Simulation summary

According to HSE06, rhombohedral Ru$_4$SeS$_7$ in R3, rhombohedral has a calculated direct gap E$_g$^dir of 1.90 eV and a calculated E$_g$^SOC of 1.59 eV.
At the HSE06 level, monoclinic Rb$_2$CaHgF$_6$ in P2$_1$/m, monoclinic shows a calculated direct gap E$_g$^dir of 4.55 eV and a calculated E$_g$^SOC of 4.27 eV.
According to HSE06, trigonal Y$_5$Bi$_{18}$IrO$_{36}$ in P$\bar{3}$, trigonal has a calculated direct gap E$_g$^dir of 2.52 eV and a calculated E$_g$^SOC of 1.96 eV.
At the HSE06 level, hexagonal Mg$_3$ZnO$_4$ in P6$_3$/mmc, hexagonal shows a calculated direct gap E$_g$^dir of 4.62 eV.
At the HSE06 level, orthorhombic Nd$_2$Se$_2$S in Pnma, orthorhombic (remark: 4f levels left out) shows a calculated direct gap E$_g$^dir of 1.07 eV and a calculated E$_g$^SOC of 1.02 eV.
According to r²SCANh, monoclinic MgAu$_2$Cl$_4$ in P2/m, monoclinic has a calculated direct gap E$_g$^dir of 4.13 eV, a mass per unit volume of 4.70 g/cc and an energy above the lowest-energy combination of other phases of 76 meV/atom.
According to HSE06, monoclinic Na$_2$InGaSe$_4$ in P2/m, monoclinic has a calculated direct gap E$_g$^dir of 1.70 eV, a calculated E$_g$^SOC of 1.69 eV, a mass per unit volume of 4.64 g/cc and an energy above the lowest-energy combination of other phases of 50 meV/atom.
According to r²SCANh, tetragonal NaSr$_4$SnSe$_4$ in I$\bar{4}$, tetragonal has a calculated direct gap E$_g$^dir of 1.91 eV, a calculated E$_g$^SOC of 1.89 eV, a mass per unit volume of 4.35 g/cc and an energy above the lowest-energy combination of other phases of 49 meV/atom.
According to HSE06, monoclinic Rb$_2$BeSiS$_4$ in C2/c, monoclinic has a calculated direct gap E$_g$^dir of 3.62 eV.
According to HSE06, monoclinic Hf$_2$TaO$_5$N in P2$_1$/c, monoclinic has a calculated direct gap E$_g$^dir of 4.51 eV, a mass per unit volume of 10.36 g/cc and an energy above the lowest-energy combination of other phases of 36 meV/atom.
According to r²SCAN+U, Cs2NaCeF6 in Fm-3m has a calculated direct gap E$_g$^dir of 2.38 eV.
At the HSE06 level, cubic RaNb$_2$O$_6$ in Fd$\bar{3}$m, cubic shows a calculated direct gap E$_g$^dir of 4.82 eV.